Simulation summary

Q: What does DD-r2SCAN give for Mn on Si's site in beta-Si3N4 (space group P63/m) (net spin 3 μB at charge 0 and 4 μB at charge -1) (remark: such values missed their lab check)?
A: The photoluminescence linewidth at 0 K for recombination of a conduction-band electron with the defect in charge state 0 is 0.64 eV and the PL FWHM (0 K, hole capture, initial charge -1) is 0.56 eV.